r2SCAN gives Al3 Mg1 Y5 [P6_3/mcm, #193] a L* (CIELAB colour) of 74, a colour parameter a* of 1, a color parameter b* of 2 and a chroma C* of 3.
r2SCAN gives Ni7 Sb1 Si2 [I4/mmm, #139] a L* (CIELAB colour) of 80, a colour parameter a* of -1, a color parameter b* of 9 and a chroma C* of 9.
r2SCAN gives ZrPtZn11 [C2/m] a L* (CIELAB colour) of 79, a colour parameter a* of 4, a color parameter b* of 3 and a chroma C* of 5.
r2SCAN gives Ni10 P3 Sn1 [P-3m1, #164] a L* (CIELAB colour) of 77, a colour parameter a* of 1, a color parameter b* of 6 and a chroma C* of 6.
r2SCAN gives Ag1 Ca2 Ge3 Zn4 [P-4m2, #115] a L* (CIELAB colour) of 75, a colour parameter a* of -1, a color parameter b* of -4 and a chroma C* of 5.
r2SCAN gives As2 Sc3 Te1 [P6_3/mmc, #194] a L* (CIELAB colour) of 65, a colour parameter a* of 0.00, a color parameter b* of -5 and a chroma C* of 5.
r2SCAN predicts that Ga1 Sc1 [Cmmm, #65] has a L* (CIELAB colour) of 76, a colour parameter a* of -1, a color parameter b* of -3 and a chroma C* of 3.
r2SCAN predicts that Ga1 Pt4 Sc2 Si1 [Amm2, #38] has a L* (CIELAB colour) of 75, a colour parameter a* of -1, a color parameter b* of 1 and a chroma C* of 1.
r2SCAN gives Ag1 Pd4 Sn1 [C2/m, #12] a L* (CIELAB colour) of 80, a colour parameter a* of 1, a color parameter b* of 6 and a chroma C* of 6.
r2SCAN gives Dy1 Ni4 P2 [P4_2/mnm, #136] a L* (CIELAB colour) of 75, a colour parameter a* of 2, a color parameter b* of 8 and a chroma C* of 9.
r2SCAN predicts that Mg1 Pd8 Zn2 [C2/m, #12] has a L* (CIELAB colour) of 82, a colour parameter a* of 0.00, a color parameter b* of 5 and a chroma C* of 5.
r2SCAN predicts that NdAuAs2 [Pnma] has a L* (CIELAB colour) of 76, a colour parameter a* of -2, a color parameter b* of 1 and a chroma C* of 2.
r2SCAN predicts that As1 Ga1 Ru2 [P4/mmm, #123] has a L* (CIELAB colour) of 77, a colour parameter a* of -4, a color parameter b* of -5 and a chroma C* of 7.
r2SCAN predicts that Ga2 Ir1 Mg8 [C2/m, #12] has a L* (CIELAB colour) of 85, a colour parameter a* of 1, a color parameter b* of -1 and a chroma C* of 1.
r2SCAN predicts that Nb3Ru2Au [P4/mmm] has a L* (CIELAB colour) of 81, a colour parameter a* of 1, a color parameter b* of 1 and a chroma C* of 2.
r2SCAN predicts that Cu1 Ir1 Pd1 Zr1 [Pmmm, #47] has a L* (CIELAB colour) of 84, a colour parameter a* of -1, a color parameter b* of -1 and a chroma C* of 1.
r2SCAN gives Hf1 Sc3 Zr2 [Pmmn, #59] a L* (CIELAB colour) of 78, a colour parameter a* of 2, a color parameter b* of 6 and a chroma C* of 6.
r2SCAN predicts that Co1 Ni2 W1 [I-4m2, #119] has a L* (CIELAB colour) of 82, a colour parameter a* of 0.00, a color parameter b* of -2 and a chroma C* of 2.
r2SCAN gives Sn3 Sr5 [I4/mcm, #140] a L* (CIELAB colour) of 77, a colour parameter a* of -1, a color parameter b* of 0.00 and a chroma C* of 1.
r2SCAN predicts that Au1 Ga2 Pt2 [P4/mbm, #127] has a L* (CIELAB colour) of 79, a colour parameter a* of 2, a color parameter b* of 0.00 and a chroma C* of 2.
r2SCAN gives In1 Pt6 Ta1 [P4/mmm, #123] a L* (CIELAB colour) of 82, a colour parameter a* of 1, a color parameter b* of -4 and a chroma C* of 4.
r2SCAN predicts that Ga6 Mg1 [P4/nbm, #125] has a L* (CIELAB colour) of 91, a colour parameter a* of -1, a color parameter b* of -1 and a chroma C* of 2.
r2SCAN gives In1 Pd5 S1 [P4/mmm, #123] a L* (CIELAB colour) of 80, a colour parameter a* of 2, a color parameter b* of 1 and a chroma C* of 2.
r2SCAN gives Al4 Ca2 Mg1 Pt3 [P-4m2, #115] a L* (CIELAB colour) of 87, a colour parameter a* of -1, a color parameter b* of 11 and a chroma C* of 11.